Formula, Symmetry, Case, Functional, Remark, Energy of substitution [eV]
fluorite-type PtSn₂, #225, "Au-for-Pt substitution, 1 out of 8", BEEF-vdW, -, 1.1
Ba₂Se₃, #109, "As-for-Se substitution (5-fold site), 1 out of 18", r2SCAN+rVV10, doubtful: it includes the strain energy of another functional's geometry, 1.6
Hf₃TiSe₄Te₄, #156, "As-for-Se substitution (site 3 of 4), 1 out of 12", rVV10, -, 1.5
Pb7S2Se3Te2, P-1, "I substituting for Se (site 1 of 2), 1 in 6", PET-OMAD-S (machine-learned potential), -, 0.2
MgZr₂In₅, #55, "Pb-for-In substitution (site 2 of 3), 1 out of 20", PET-OMat-S (machine-learned potential), -, 0.7
Mg3AuN, Pm-3m, "Se substituting for N, 1 in 8", PBEsol, doubtful, 2.3
NbMo3Fe8, P3m1, "Ni substituting for Fe (site 4 of 4), 1 in 24", MACE-MPA-0 (machine-learned potential), -, 0.0
Pd₇CuAs₂, #139, "Pb-for-As substitution, 1 out of 6", r2SCAN, -, 0.9
NbMoSn₄, #140, "Pb-for-Sn substitution, 1 out of 16", SG4, doubtful: it includes the strain energy of another functional's geometry, 0.8
La4Rh, I41/amd, "Sr substituting for La, 1 in 24", rev-vdW-DF2, doubtful: it includes the strain energy of another functional's geometry, 0.4
In₃Al₃P₄As₂, #156, "Si-for-P substitution (site 4 of 4), 1 out of 12", r2SCAN, -, 2.2
La₂Cu₂O₅, #84, "Zr-for-La substitution, 1 out of 8", PET-OMat-S (machine-learned potential), -, 0.1
Ni6InSn, P-6m2, "Au substituting for Ni (site 2 of 2), 1 in 18", PBEsol, -, 0.3
Ag₃P₁₁, #8, "Sn-for-P substitution (site 5 of 7), 1 out of 22", MACE-MPA-0 (machine-learned potential), -, 0.3
ThSi2-type YSi₂, -, "Sb-for-Si substitution, 1 out of 36", optB88-vdW, doubtful: it includes the strain energy of another functional's geometry, 0.9
AgAlO2, P63/mmc, "Cu substituting for Ag, 1 in 8", optB86b-vdW, doubtful: it includes the strain energy of another functional's geometry, -0.2
CuAu-ordered CuInS₂, -, "Re-for-In substitution, 1 out of 8", N12, doubtful: it includes the strain energy of another functional's geometry, 2.9
Nb2V2C3, R3m, "Ta substituting for Nb (6-fold site), 1 in 8", r2SCAN, -, -0.1
TaS₂, #166, "Mo-for-Ta substitution, 1 out of 8", MACE-MPA-0 (machine-learned potential), doubtful: it includes the strain energy of another functional's geometry, 1.0
Ba₃Sr₄O₇, #71, "S-for-O substitution (site 4 of 4), 1 out of 14", r2SCAN, -, 1.7
La₅CoSn, #123, "Au-for-Co substitution, 1 out of 4", r2SCAN, -, -1.7
Pd₂B, #58, "Al-for-B substitution, 1 out of 8", HSE06, -, -0.2
Na₂PdH₄, #139, "Ag-for-Pd substitution, 1 out of 4", MS0, doubtful: it includes the strain energy of another functional's geometry, 2.6
Cs₃PoSe, #174, "Sb-for-Po substitution (site 2 of 2), 1 out of 6", r2SCAN+D3(BJ), -, 2.4